{"compound": "α-AlF₃(01-12) at its fivefold-coordinated site", "system": "ligand transfer F* + Al(C2H5)3 → C2H5* + AlF(C2H5)2, which hands C2H5 to a top Al atom (originally bonded to 5 F), 1.92 nm² slab cell", "method": "ωB97M-V//r2SCAN+rVV10", "remark": "not checked against measurements; the product has a lower form", "ΔEr from the lowest-energy bound state found to the separated products [eV]": 3.43}
{"compound": "(Zn, Ti)-codoped w-AlN with Zn on 8.33% and Ti on 8.33% of cation sites", "system": "(0001) film biaxially strained by +2%, one Al₄₀Zn₄Ti₄N₄₈ SQS, P reversal in 48 f.u., lowest path found, path unconstrained", "method": "r2SCAN+rVV10", "saddle-point volume per cation site [Å3]": 21.98, "c/a (TS)": 1.549, "computed band-gap energy (at the transition state) [eV]": 1.85}
{"compound": "hexagonal La2O3", "space_group": "P-3m1", "system": "Fe on La's site, net spin 5 μB at charge 0 and 4 μB at charge -1", "method": "HISS", "remark": "the carrier changes its orbital on the way; one vibration describes it poorly; the host also self-traps holes; such barriers missed their lab check, and real ones can be far lower", "Eb,p (classical, CC diagram, q = -1 before capture) [eV]": 0.91, "Marcus barrier height for hole trapping at the defect with charge -1 [eV]": 0.45}
{"compound": "carbon on the oxygen site near the interface of a-SiO₂ on a-InGaZnO₄", "system": "1.7 Å deep in a-InGaZnO₄, measured from interface 1", "method": "hybrid DFT (HSE06)", "remark": "one site in one model; one charge is only metastable; the glass itself may hold the carrier; includes a wider rearrangement of the stack; this method missed its lab check", "thermodynamic transition level ε(+2/+1) relative to the valence band maximum of amorphous InGaZnO₄ [eV]": 3.18, "thermodynamic transition level ε(+2/-1) relative to the valence band maximum of amorphous InGaZnO₄ [eV]": 3.06, "thermodynamic transition level ε(+1/0) relative to the valence band maximum of amorphous InGaZnO₄ [eV]": 3.22}
{"compound": "hydroxylated m-HfO₂(-111) surface (OH coverage: 2.3 nm⁻² terminal, 2.3 nm⁻² bridging)", "system": "band of the symmetric C-H stretch of CH2 bonded to Al and C (one mode per cell) at the reacting site after the step O-H* + AlEt3 → O-AlEt2* + C2H6, 1.3 nm² per periodic cell", "method": "DFT-PBEsol", "remark": "the product may have lower forms", "mean bond length ⟨r⟩ of the stretching bonds [angstrom]": 1.108}
{"compound": "elementary step cyclo[C(CH₃)N(CH₃)SiHN(CH₃)]* → cyclo[C(CH₃)N(CH₃)SiN(CH₃)]* + H* on NiSi(010) with mixed Ni/Si termination (lattice setting b < a < c)", "method": "harmonic transition-state theory on optB88-vdW//rev-vdW-DF2", "remark": "the same calculation in rev-vdW-DF2 missed its lab check on barriers", "200 °C forward rate constant, log10(k/s⁻¹)": 4.4, "300 °C forward rate constant, log10(k/s⁻¹)": 6.0, "400 °C forward rate constant, log10(k/s⁻¹)": 7.1, "log10(k_rev/s⁻¹) at 300 °C, per site at unit coverages": 6.7}
{"compound": "the reaction Ni(EtCp)2* + H* → Ni(EtCp)* + EtCpH* on Al-terminated Ni2Al3(10-11)", "system": "EtCpH: 1-ethylcyclopentadiene", "method": "r2SCAN+rVV10//rev-vdW-DF2", "remark": "the same calculation in rev-vdW-DF2 missed its lab check; the path may rise further; only an estimate, as no saddle converged", "activation barrier with respect to the separately adsorbed reactants [eV]": 1.11}
{"compound": "InN(000-1)-(2×2)-In_ad, clean surface", "system": "reaction Ga(CH3)3(g) → Ga(CH3)2* + CH3* (dissociative adsorption; Ga(CH3)2 goes to the N rest atom and CH3 to the In adatom) at an adatom and the nearest rest atom (bare In and bare N), in-plane supercell area 1.30 nm²", "method": "RPBE//r2SCAN+rVV10", "remark": "r2SCAN+rVV10 missed its lab check on barriers", "barrier height referenced to the adsorbed state [eV]": 0.02, "TS energy vs. separated reactants [eV]": -0.59, "reverse activation energy [eV]": 1.36}
{"compound": "the reaction Ni2Al3(s) + Ni(CH2CHCH2)2(g) → 3 NiAl(s) + 7/2 C(s) + 5/2 CH4(g)", "method": "rev-vdW-DF2", "remark": "this method missed its lab check, putting depositions too far uphill", "reaction energy (electronic) [eV]": -4.69, "ΔG at 200 °C with each gas at 1 bar [eV]": -5.51, "ΔG at 300 °C with each gas at 1 bar [eV]": -5.67, "ΔG at 400 °C with each gas at 1 bar [eV]": -5.83}
{"compound": "gallium monoarsenide", "system": "Pd_Ga, total magnetic moment 3 μB for q = 0 and 2 μB for q = -1", "method": "HSE06 + one-dimensional multiphonon theory", "remark": "the spin is unsure; from an extrapolated curve; other routes probably dominate; such values missed their lab check badly, and real capture can be far faster", "hole capture cross-section σp at 300 K via direct multiphonon emission, defect charge q = -1 before capture [cm²]": 6.2e-17, "hole capture cross-section σp at 150 K via direct multiphonon emission, defect charge q = -1 before capture [cm²]": 1.3e-18, "hole capture cross-section σp at 450 K via direct multiphonon emission, defect charge q = -1 before capture [cm²]": 4.3e-16, "direct multiphonon hole capture coefficient at 300 K for the defect in charge state -1 [cm³/s]": 9.5e-10, "thermal activation energy of σp near 300 K, hole capture by the defect in charge state -1 [eV]": 0.14}
{"compound": "vitreous ZnSnO₃", "system": "reaction Sn-O + H2 → Sn-H + H-O of one molecule with one Sn-O bond, for cleavage of one typical Sn–O bond of length 2 Å, Sn center bound to 5 O, departing O bound to 2 Sn and 1 Zn, angles at O of 126° and 132° to the bond", "method": "PBE0-D3(BJ) on r2SCAN+rVV10 geometries", "remark": "a learned potential made the glass", "computed E_LUMO − E_HOMO at Γ for the starting cell without the molecule [eV]": 3.13, "computed HOMO–LUMO gap of the reactant-complex cell at Γ [eV]": 3.22}
{"compound": "Ga vacancy near the HfO₂/GaAs(110) interface", "system": "GaAs side of interface 2, 3.3 Å in, lower GaAs (110) face against HfO₂, 4 As first neighbours", "method": "DFT (r2SCAN)", "remark": "one site in one model; a metastable level in HSE06; the defect moves or rebonds away from this site; includes a wider rearrangement of the stack; not converged with the cell's size; the same calculation in HSE06 missed its lab check", "thermodynamic charge-state transition energy (+3/+2) from the valence band top of GaAs [eV]": 0.14}
{"compound": "bixbyite yttrium sesquioxide", "system": "Ca_Y–Ge_Y, charge +2, spin 1, on the Y site with 6 O at a mean 2.28 Å and the Y site with 6 O at a mean 2.28 Å, about C1 symmetry, nucleus: Y with 6 O at 2.20 to 2.46 Å, 4.7 Å from the atom with the most spin", "method": "hybrid DFT (HSE06)", "remark": "the isotropic part lacks core polarization", "⁸⁹Y principal hyperfine coupling constant (smallest in magnitude) [MHz]": 4.04, "yttrium-89 principal hyperfine coupling of intermediate magnitude [MHz]": 4.17, "⁸⁹Y HFC principal value (largest in magnitude) [MHz]": 4.34}
{"compound": "initially bare Au(100), after adsorbing 3.0 F per nm²", "system": "1.34 nm² cell", "method": "r2SCAN+rVV10", "mean net atomic charge (Bader) before modification, surface Au that gains 1 added F neighbors [e]": -0.05, "final-state mean Bader charge of surface gold bonded to 1 added F [e]": 0.22, "average initial length of the Au–Au back bonds left unbroken by the modification, for surface Au atoms that bond to 1 added F [angstrom]": 2.891, "average length of the unbroken Au–Au back bonds after surface modification, for surface Au atoms with 1 added F attached [angstrom]": 2.951}
{"compound": "wurtzite GaN", "space_group": "P63mc", "system": "Tc on Ga's site, charge +1, spin 1/2, about Cs symmetry, nucleus: Ga with 4 N at 1.93 to 1.97 Å, 3.26 Å from the atom with the most spin, mean of 2 alike", "method": "DD-PBE0 on HSE06 geometries", "remark": "the isotropic part lacks core polarization", "isotropic hyperfine parameter a(⁶⁹Ga) [MHz]": 6.18, "⁶⁹Ga anisotropic hyperfine parameter b (A∥ = a + 2b) [MHz]": 1.24}
{"compound": "gaseous BBr", "system": "name: boron monobromide", "method": "binary-encounter-Bethe (BEB) theory on G0W0 levels//ωB97X-D3(BJ)", "remark": "this method missed its lab check", "maximum total ionisation cross section by electron impact [Å²]": 6.12}
{"compound": "a Si vacancy near the interface of SiO2 on relaxed Si0.5Ge0.5(001)", "system": "3.3 Å into the Si0.5Ge0.5 from interface 2, at a site bonded to 2 Ge + 2 Si, Fermi level at the VBM of Si0.5Ge0.5, against Si", "method": "hybrid DFT (HSE06)", "remark": "one site in one model; not checked against measurements", "formation energy (q = +1) [eV]": 3.55}
{"compound": "hexagonal close-packed titanium", "system": "Ti-vacancy-assisted migration of Ti-site Pt, path: the lowest for long-range travel within one plane", "method": "DFT (r2SCAN)", "migration barrier [eV]": 1.02}
{"compound": "(CH₃)₃CNH₂ adsorbed on Ir(111) precovered with hexafluoroacetylacetonate at 1.9 per nm²", "system": "1.61 nm² cell, hfac: hexafluoroacetylacetonate", "method": "r2SCAN+rVV10//rev-vdW-DF2", "remark": "the same calculation in rev-vdW-DF2 missed its lab check on clean surfaces", "adsorption energy E_ads (negative = bound) [eV]": -2.37}
{"compound": "first TS of the aqueous Ge(OH)₃-OGe(OH)₃ + H₃PO₄ reaction (Ge-O bond breaking, cluster model of GeO₂)", "system": "2 further explicit waters, etchant at 1 mol/L, associative path; at this point: Ge-O forms", "method": "ωB97M-V/SMD//B3LYP-D4", "Wiberg bond index of the Ge–O bond to the leaving group": 0.69, "IAO atomic charge at the Ge centre [e]": 1.77, "intrinsic atomic orbital (IAO) charge of the departing oxygen [e]": -0.91, "bond order (Wiberg) of the nascent Ge–O bond": 0.13}
{"compound": "atomic N adsorbed on α-cristobalite SiO2(101) with 4.9 Cl per nm²", "system": "surface coverage 0.61 /nm²", "method": "rev-vdW-DF2//r2SCAN+rVV10", "remark": "not checked against measurements; at best metastable, as a reacted form is lower in r2SCAN+rVV10", "adsorption energy (negative if bound) [eV]": -0.11, "Ead referenced to 0.5 N₂ [eV]": 5.05}
{"compound": "vitreous Al₂SiO₅", "system": "reaction Al-O + HCl → Al-Cl + H-O of one molecule with one Al-O bond, one representative scissile bond (1.81 Å), attacked Al centre bound to 4 O, leaving-group O bound to 1 Si and 2 Al at 112° and 122° to the scissile bond", "method": "r2SCAN+rVV10", "remark": "a learned potential made the glass; other bonds change too", "change in zero-point energy on forming the prereaction complex from the gas-phase molecule and the empty glass [eV]": 0.06, "transition-state ΔZPE with respect to the free molecule and the bare glass [eV]": 0.01, "zero-point energy correction to the reaction energy (relative to the free gas and the empty glass) [eV]": 0.14}
{"compound": "diamond (carbon)", "system": "Cd_C, charge -1, spin 1/2, about C3v symmetry, nucleus: C with 3 C at 1.48 to 1.50 Å and 1 Cd at 1.90 Å, 3.09 Å from the atom with the most spin, mean of 3 alike", "method": "r2SCAN on HSE06 geometries", "Voronoi spin population of the atom [electrons]": 0.051}
{"compound": "indium gallium oxide (amorphous, 3 In per 1 Ga)", "system": "In atom (bonded to 5 O and 1 H; to 6 O without the defect; 2.17 Å from the defect) at an O vacancy holding one H (charge +1; as H on metal; the missing O was bonded to 3 In and 1 Ga; nearest metals Ga at 1.8 Å, In at 2.2 Å, In at 2.3 Å, In at 2.8 Å and Ga at 3.4 Å)", "method": "LAK on r2SCAN geometries", "remark": "such values missed their lab check, which had only other elements; a learned potential made the glass", "¹¹⁵In nuclear quadrupole coupling constant (C_Q) [MHz]": -55}